Simulation summary

Formula & Space group & Case & experiment & Functional & Remark & net spin moment [Bohr magnetons per atom] \\
\hline
rhombohedral BiFeO$_{3}$ & - & -1% biaxial strain in the (10-10) plane & BiFeO3 (perovskite): saturation moment per atom = 0.01 μB (in a saturating field, 5 K, weak ferromagnetism of canted antiferromagnet, epitaxial film, SQUID magnetometry) & MS-B86bl & - & 0.00 \\
TiCo7 & Fm-3m & - & - & DFT (PBEsol) & - & 1.04 \\
half-Heusler ErPdBi & - & - & - & DFT (r2SCAN) & - & 0.96 \\
LaNiO3 & R-3c & - & - & r²SCAN+rVV10 & - & 0.20 \\
Mg2EuAs2 & P-3m1 & -1.5% biaxial strain parallel to (0001) & - & hybrid DFT (HSE06) & - & 1.40 \\
tetragonal HfZrVNi & P4mm & - & - & DFT (PBEsol) & - & 0.05 \\
rhombohedral FeZnSn$_{2}$O$_{6}$ & R3 & - & - & AM05 & - & 0.41 \\
rhombohedral OsAlCl$_{6}$ & R-3m & on the lattice of OsTlCl6 & - & r²SCAN+rVV10 & - & 0.12 \\
YTiSe & P4/nmm & - & - & hybrid DFT (HSE06) & - & 0.29 \\
monoclinic MoTiSe$_{2}$Te$_{2}$ & P2/m & on the lattice of HfTiSe2Te2 & - & DFT-LDA & - & 0.00 \\
trigonal Mn$_{2}$AlPd$_{9}$ & P-3m1 & - & - & hybrid DFT (HSE06) & - & 0.88 \\
VGaO3 & R-3 & on the lattice of VAlO3 & - & hybrid DFT (HSE06) & - & 0.40 \\
GdVO4 & P4/nbm & -1% uniaxial strain along [110] & - & HISS & - & 1.17 \\
tetragonal Fe$_{3}$N$_{2}$ & I4/mmm & +0.75% uniaxial strain along [100] & - & hybrid DFT (HSE06) & not the ground state & 0.00 \\
cubic Cs$_{2}$KMoI$_{6}$ & Fm-3m & - & - & DFT (r2SCAN) & - & 0.30 \\
CoNiO3 & R-3 & - & - & DFT-LDA & - & 0.19 \\
monoclinic CrAu$_{4}$ & C2/m & +3% biaxial strain in the (001) plane & - & vdW-DF-C09 & - & 0.00 \\
WCr5 & Cmmm & - & - & optB88-vdW & doubtful: the run may have ended in a false, metastable or unconverged electronic or spin state & 0.00 \\
tetragonal Ag$_{2}$CoSnS$_{4}$ & I-42m & - & - & DFT (r2SCAN) & not the ground state & 0.38 \\
cubic Mn$_{2}$CrSn & F-43m & - & - & BLYP & - & 2.37 \\
monoclinic CuNiO$_{2}$ & C2/m & - & - & DFT (PBEsol) & - & 0.25 \\
tetragonal CuCoPd$_{2}$As$_{2}$ & P-4m2 & - & - & AM05 & - & 0.09 \\
cubic PdCoIn$_{2}$ & Fm-3m & - & - & DFT (PBEsol) & - & 0.21 \\
monoclinic CoSn & P2$_{1}$/m & on the lattice of AuSn & - & hybrid DFT (HSE06) & - & 0.96 \\
trigonal NiIr$_{2}$ & P-3m1 & - & - & LDA (VWN) & - & 0.00 \\
VFeSb & P63/mmc & - & - & DFT (r2SCAN) & doubtful: the cells may be in different spin or electronic states, so their differences needn't come from the stated change & 0.79 \\
tetragonal ZrMn$_{2}$As$_{2}$ & I4/mmm & - & - & PBEsol+SOC & - & 1.00 \\
orthorhombic NiIr$_{3}$Co$_{4}$ & C222 & - & - & PBEsol+SOC & - & 0.76 \\
tetragonal Fe$_{3}$SnAl$_{2}$ & P4/mmm & on the lattice of Fe3GaAl2 & - & HSE03 & doubtful: the cell isn't fully relaxed & 1.14 \\
tetragonal NaSmO$_{2}$ & I4$_{1}$/amd & - & - & r²SCAN+SOC & - & 1.25 \\
tetragonal Ca$_{2}$VO$_{4}$ & I4/mmm & on the lattice of Sr2VO4 & - & DFT (r2SCAN) & - & 0.14 \\
tetragonal FeCo$_{2}$NiN & P4/mmm & on the lattice of FeCo2PdN & - & TM & - & 1.28 \\